First-principles data

With DFT-HSE06, we obtain for HfZrS6 (Pm) a calculated band gap of 2.0 eV.
With r2SCAN+rVV10, we obtain for As₃BiLa₆Te₂ (C2/m, monoclinic) a calculated band gap of 0.0 eV.
Calculations on LiMgPSe₄ (I-4, tetragonal) with DFT-HSE06 yield a calculated band gap of 2.7 eV.
With DFT-HSE06, we obtain for I₆Li₂U (P-31c, trigonal) a calculated band gap of 2.6 eV.